potassium peroxide [Cmce] (uniaxial strain ε = +0.75% along [100]) was studied in mBJ, where its calculated E_gap equals 5.76 eV. C₁₈H₁₂N₄ [P-1] (biaxially strained by +3% in the (001) plane, cell otherwise fixed) was studied in optB86b-vdW, where its calculated E_gap equals 1.72 eV. Within LDA (VWN), intermetallic CdAu₂Ga [P6₃/mmc] is found to have a calculated E_gap of 0.00 eV. Within WC, Hf₂Ti₂BiSb (hafnium titanium bismuth antimonide) [I4mm] is found to have a calculated E_gap of 0.00 eV. Ag2HfSe3 [C2/m] (at 2 GPa) was studied in HSE06 hybrid DFT, where its calculated E_gap equals 1.45 eV. Within HSE12s, Ti2Co2SiGe [Pm] (Pm order with 58% unlike pairs) is found to have a calculated E_gap of 0.00 eV. InGa₃P₂Sb₂ [Cmm2] (+3% axial strain along [100] at fixed cross-section) was studied in r2SCAN meta-GGA, where its calculated E_gap equals 0.19 eV. Pt₂NbS₆ (platinum niobium sulfide) [C2/m] was studied in HSE06 hybrid DFT, where its calculated E_gap equals 0.00 eV. Within HSE06 hybrid DFT, intermetallic W₂Ta₃Ni [Cm] is found to have a calculated E_gap of 0.00 eV. intermetallic CoPt₂Ni₃ [Pmmm] (P = 4 GPa) was studied in DFT-LDA, where its calculated E_gap equals 0.00 eV. NpSi [P21/m] (+3% biaxial strain in the (100) plane) was studied in DFT-LDA, where its calculated E_gap equals 0.00 eV. Within HSEsol, Pd3Ag2 [P4/mmm] (+1% biaxial strain in the (001) plane) is found to have a calculated E_gap of 0.00 eV. aluminum niobate [P2₁2₁2] (biaxially strained by -1% in the (100) plane) was studied in vdW-DF-cx, where its calculated E_gap equals 2.14 eV. Within r2SCAN meta-GGA, intermetallic TiCo₂Sn [P4/mmm] (biaxially strained by +1% in the (001) plane) is found to have a calculated E_gap of 0.00 eV. C₄H₁₆Cl₆N₂Pt [Immm] (uniaxial strain ε = -1.6% along [100]) was studied in HSE06+D3(BJ), where its calculated E_gap equals 3.54 eV. In experiments on BaTiO3 (Pm-3m) at ambient pressure, the band gap is 3.41 eV (thermal gap from high-temperature equilibrium conductivity (above 600 C), conductivity minimum vs PO2). Within GW (G0W0@PBEsol), cubic perovskite barium titanate (P = 12 GPa) is found to have a calculated E_gap of 3.34 eV. Within optPBE-vdW, C₁₀H₆N₂O₄ [P-1] (P = 4.5 GPa) is found to have a calculated E_gap of 1.66 eV. Within DFT (PBEsol), MnPt4Zn [P4/mmm] (remark: not the ground state) is found to have a calculated E_gap of 0.00 eV. Within vdW-DF2, K₂SrZn₂S₄ (potassium strontium zinc sulfide) [C2/m] is found to have a calculated E_gap of 1.74 eV. magnesium sulfide [P6₃mc] (initial structure: P63mc) was studied in HSE06 hybrid DFT, where its calculated E_gap equals 4.53 eV. C₉H₅N [P-1] (P = 2 GPa) was studied in B3LYP, where its calculated E_gap equals 4.15 eV. BaLaNiBiO₆ [Cm] was studied in M08-SO (remark: doubtful), where its calculated E_gap equals 2.75 eV. MoReS₂Te₂ [Cm] was studied in HSE03, where its calculated E_gap equals 0.00 eV. L12 Pt₃Al (biaxially strained by +1.6% in the (110) plane, cell otherwise fixed) was studied in DFT-LDA, where its calculated E_gap equals 0.00 eV. Pt₅PbP (platinum lead phosphide) [P4/mmm] (biaxially strained by +2.4% in the (110) plane, cell otherwise fixed) was studied in HSEsol+SOC, where its calculated E_gap equals 0.00 eV. Within vdW-DF-C09, intermetallic RuNi₄ [Immm] is found to have a calculated E_gap of 0.00 eV. In the lab, CuAlTe2 (I-42d) shows a band gap of 2.06 eV (approximate). Within evGW0@PBEsol, copper aluminum ditelluride [Fdd2] is found to have a calculated E_gap of 2.15 eV. Within PBE0, LaAlSe₂ (lanthanum aluminum selenide) [Cm] is found to have a calculated E_gap of 1.39 eV. Within HSE06 hybrid DFT, Ge₃ZrO₈ [P-42m] (lattice fixed to that of Hf₃ZrO₈) is found to have a calculated E_gap of 1.42 eV. Within HSE06 hybrid DFT, RbSc₅Te₈ (rubidium scandium telluride) [C2/m] (uniaxial strain ε = -2% along [100]) is found to have a calculated E_gap of 1.00 eV. intermetallic PuRhIn [P-62m] was studied in HSE06 hybrid DFT (remark: not the ground state), where its calculated E_gap equals 0.00 eV. NbRu5Ge4 [P4/mmm] was studied in r2SCAN meta-GGA, where its calculated E_gap equals 0.00 eV.